First-principles data

clean amorphous InGaZnO4, surface Ga atom (bonded to 3 O, and to Cl of the adsorbate; 1.9 Å below the adsorbate-free surface's top heavy atom) beside reacted SiH2Cl2 (split into ClH2Si (on O and Zn) and Cl (on Ga)), θ = 0.86 nm⁻² by PBEsol ΔSCF on r2SCAN+rVV10 geometries (remark: its lab check passed, but had no case like this; one small patch, and a learned potential made the glass; its calibration, in a metal, may not carry over; other products may be lower) => Ga 2p3/2 XPS peak position on a binding-energy scale zeroed at the adsorbate-free surface's vacuum level and calibrated with one measured line 1123.08 eV